Computed values

- Co15Cu2Y2 in R-3m, #166: r²SCAN maximum ρλ over the transport axes 16.3 ×10⁻¹⁶ Ω m², transport spin polarization 76 %
- C14H12O8S in P-1, #2: r2SCAN+rVV10 formation energy from the elements -0.4 eV/atom
- ordered FrI0.75Cl0.25 in Cmmm, #65: r2SCAN+rVV10 shifted to the HSE06 gap refractive index at 589 nm for light polarized along a 1.74, n_b(589 nm) 1.74, refractive index n_c at 589 nm 1.73
- Cu7IrZn4 in P-1, #2, 193Ir Mössbauer spectroscopy: r²SCAN Ir IS vs. Ir metal -0.29 mm/s